Calculated properties

Q: What does the study of doping limits (r2SCAN, against HSE06's band edges) give for GaAlP2 (space group P-4m2)?
A: The n-type dopability limit below the conduction-band minimum (CBM) is -0.50 eV, the lowest Fermi level attainable by p-type doping, referenced to the VBM is -0.26 eV and the doping limit (lesser of n-type and p-type) is -0.50 eV.

Task: estimate the the study of doping limits (r2SCAN, against HSE06's band edges) result for orthorhombic HfO2 (space group Pbcn, #60).
Answer: n-type dopability limit below the conduction-band minimum (CBM) 0.24 eV and lowest Fermi level attainable by p-type doping, referenced to the VBM 1.17 eV

Q: What does the study of doping limits (r2SCAN, against HSE06's band edges) give for La3InO6 (space group Cmc21)?
A: The n-type dopability limit below the conduction-band minimum (CBM) is 0.46 eV.

Task: estimate the the study of doping limits (r2SCAN, against HSE06's band edges) result for double perovskite Ba2CaO6Te.
Answer: n-type dopability limit below the conduction-band minimum (CBM) 1.40 eV and lowest Fermi level attainable by p-type doping, referenced to the VBM 0.81 eV